Computed values

- BiYRa2O6 (Fm-3m): r2SCAN energy of formation -2.6 eV per atom
- NiSeO4 (Cmcm): r2SCAN energy of formation -0.9 eV per atom
- Gd2CoGe2 (C2/m): r2SCAN energy of formation -0.7 eV per atom
- NaGeN (P6_3mc): PBE energy of formation -0.1 eV per atom
- Ba2FeTiO6 (R3m): r2SCAN energy of formation -2.8 eV per atom
- BiPO4 (I41/a): r2SCAN energy of formation -2.0 eV per atom [expt.: BiPO4 (monoclinic, P21/c): formation enthalpy -1173 kJ/mol]
- PdK2I2Br4 (C2/m): r2SCAN+rVV10 energy of formation -1.0 eV per atom
- RhLaS3 (Pnma): PBE energy of formation -1.3 eV per atom
- Li2ZrAs2 (P-3m1): r2SCAN energy of formation -1.0 eV per atom
- PtBaTe2 (Cmcm): r2SCAN+rVV10 energy of formation -1.1 eV per atom
- VMnSe2 (P-3m1): r2SCAN energy of formation -1.0 eV per atom
- Ni2SrF6 (Fm-3m): r2SCAN+U energy of formation -2.9 eV per atom
- KNiMoF6 (F-43m): r2SCAN energy of formation -2.6 eV per atom
- TlC8F (P3), spin-paired calculation: r2SCAN+rVV10 energy of formation -0.4 eV per atom
- V3ZnLi2O8 (R3): r2SCAN+U energy of formation -2.4 eV per atom
- Mn4AsCl5 (C2/m): r2SCAN+U+rVV10 energy of formation -1.2 eV per atom